According to r²SCAN+rVV10, an m-ZrO2 (100) slab in vacuum (P21/c, 5 cation layers) (bare) (remark: not checked against measurements; the k-mesh can miss a band edge) has an ionization energy of the surface with the higher vacuum level of 7.47 eV, an ionization energy (IE) on the side with the lower vacuum energy of 7.20 eV, an EA (higher-vacuum-level surface) of 3.51 eV, an electron affinity χ at the face with the lower vacuum level of 3.24 eV and a calculated VBM–CBM gap (counting any surface states) of 3.96 eV.

According to one-shot HSE06 on r²SCAN+rVV10 orbitals and geometries, an m-Hf0.5Zr0.5O2 (010) slab in vacuum (P21/c, 6 cation layers) (Hf and Zr in alternate planes, with 4 H2O taken up on each face per 27 Å² cell) (remark: this method missed its lab check; some molecules are loosely bound and turn easily; sensitive to the arrangement of H; the k-mesh can miss a band edge) has an ionisation potential from the bulk valence band maximum at the higher-vacuum-level face of 7.55 eV and an ionisation energy from the bulk band edge (face with the lower vacuum level) of 6.37 eV.